First-principles data

We ran r²SCAN on the (001) face of C49 TiSi₂ [Cmcm, no. 63] (film thickness 8.9 Å) and found that its surface energy σ is 1.7 J m-2.
When the (010) face of TaNbAsP [Imm2, no. 44] (film thickness 6.8 Å) is calculated with GGA-PBE, the surface energy σ is 2.4 J m-2.
When the (112̄0) face of ordered Mg₀.₂₅Zn₀.₇₅S [P3m1, no. 156] (film thickness 5.7 Å) is calculated with PET-MAD-S 1.6 (machine-learned potential), the surface energy σ is 0.6 J m-2.
When the (110) surface of MnFe [P4/mmm] (5.1 Å film) is calculated with SevenNet-0 (machine-learned potential), the surface energy σ is 1.7 J m-2.
When the (001) face of ZrO₂ [Pnma, no. 62] (film thickness 4.8 Å) is calculated with SevenNet-l3i5 (machine-learned potential), the surface energy σ is 0.7 J m-2. In the lab, ZrO2 (amorphous) shows a mean surface energy of 0.5 J/m² (surface in air, drop solution calorimetry).
When the (010) surface of Sr2Si [Pnma] (10.2 Å film) is calculated with SevenNet-l3i5 (machine-learned potential), the surface energy σ is 0.4 J m-2.
When the (110) face of beta-CoAl (film thickness 4.0 Å) is calculated with SevenNet-0 (machine-learned potential), the surface energy σ is 2.2 J m-2.
When the (100) face of anti-Ruddlesden-Popper Sr₄Sb₂O (film thickness 4.9 Å) is calculated with GGA-PBEsol, the surface energy σ is 0.6 J m-2.
We ran EAM (force field) on the (100) face of CoPtNi [P4/nmm, no. 129] (film thickness 5.3 Å) and found that its surface energy σ is 2.6 J m-2.
When the (110) face of ordered Ta₀.₅Nb₀.₅C [P4/mmm, no. 123] (film thickness 8.9 Å) is calculated with DFT-LDA (remark: doubtful: it includes the strain energy of another functional's geometry), the surface energy σ is 2.0 J m-2.
When the (110) face of Ba₂ZnMoO₆ [Fm3̄m, no. 225] (film thickness 11.6 Å) is calculated with GGA-PBE, the surface energy σ is 0.7 J m-2.
We ran GGA-PBE on the (010) face of BiSbO₄ [Cmmm, no. 65] (film thickness 14.9 Å) and found that its surface energy σ is 0.3 J m-2.
We ran SevenNet-0 (machine-learned potential) on the (112̄0) face of RhCu [P6̄m2, no. 187] (film thickness 4.0 Å) and found that its surface energy σ is 1.7 J m-2.
When the (100) face of B₃NP₂ [Imm2, no. 44] (film thickness 7.5 Å) is calculated with GGA-PBEsol, the surface energy σ is 1.3 J m-2.
We ran DFT-LDA on the (110) face of FeNiP₄ [P2/m, no. 10] (film thickness 5.0 Å) (remark: doubtful: it includes the strain energy of another functional's geometry) and found that its surface energy σ is 1.1 J m-2.
When the (010) face of GeSi₂N₄ [P2₁/m, no. 11] (film thickness 7.4 Å) is calculated with PET-MAD-S 1.6 (machine-learned potential), the surface energy σ is 2.7 J m-2.
When the (010) face of RuTiO₄ [Cmmm, no. 65] (film thickness 13.3 Å) is calculated with r²SCAN (remark: doubtful: it includes the strain energy of another functional's geometry), the surface energy σ is 0.7 J m-2.
We ran GGA-PBE on the (110) face of 3C-GaP (film thickness 15.4 Å) and found that its surface energy σ is 0.7 J m-2. Measurements on it find a surface energy of 1.9 J/m² (zinc-blende, (110) face).
We ran r²SCAN on the (0001) face of WMo₂ [P3̄m1, no. 164] (film thickness 5.4 Å) and found that its surface energy σ is 3.4 J m-2.
We ran MACE-MPA-0 (machine-learned potential) on the (101̄0) face of Sc₂VN₃ [P3̄m1, no. 164] (film thickness 10.5 Å) and found that its surface energy σ is 2.0 J m-2.
We ran GGA-PBE on the (112̄0) face of Li₂F [P3̄m1, no. 164] (film thickness 5.8 Å) and found that its surface energy σ is 0.4 J m-2.
We ran PET-MAD-S 1.6 (machine-learned potential) on the (010) face of Ta₂O₅ [Cmmm, no. 65] (film thickness 6.5 Å) and found that its surface energy σ is 0.8 J m-2.
We ran rigid-ion Morse (force field) on the (100) face of ordered Zr₀.₅Ti₀.₅O₂ [Pmn2₁, no. 31] (film thickness 3.9 Å) and found that its surface energy σ is 0.8 J m-2.
When the (112̄0) face of ZrTiVN₃ [P3m1, no. 156] (film thickness 7.6 Å) is calculated with GGA-PBE (remark: doubtful: it includes the strain energy of another functional's geometry), the surface energy σ is 2.4 J m-2.
We ran optB88-vdW on the (100) surface of Nb2AsP [Imm2] (6.7 Å film) (remark: doubtful: it includes the strain energy of another functional's geometry) and found that its surface energy σ is 2.5 J m-2.
We ran GGA-PBE on the (100) face of delta-TaNi₃ (film thickness 4.3 Å) and found that its surface energy σ is 2.2 J m-2.
When the (001) face of AuGa [Pnma, no. 62] (film thickness 6.5 Å) is calculated with GGA-PBE, the surface energy σ is 0.7 J m-2.
We ran SCAN on the (0001) face of dhcp Al (film thickness 16.5 Å) and found that its surface energy σ is 0.9 J m-2. Experiment gives Al (Fm-3m) a mean surface energy of 0.98 J/m².
When the (112̄0) face of γ-MoC [P6̄m2, no. 187] (film thickness 7.3 Å) is calculated with PET-OMat-S (machine-learned potential), the surface energy σ is 3.5 J m-2.
We ran GGA-PBE on the (112̄0) face of MnCo [P6̄m2, no. 187] (film thickness 7.3 Å) (remark: doubtful: it includes the strain energy of another functional's geometry) and found that its surface energy σ is 3.4 J m-2.
When the (100) face of ordered InP₀.₆As₀.₄ [Imm2, no. 44] (film thickness 4.3 Å) is calculated with PET-OMat-S (machine-learned potential), the surface energy σ is 0.4 J m-2.
When the (11-20) surface of Au3AgIn [P3m1] (6.9 Å film) is calculated with PBE+D3(BJ) (remark: doubtful: it includes the strain energy of another functional's geometry), the surface energy σ is 1.1 J m-2.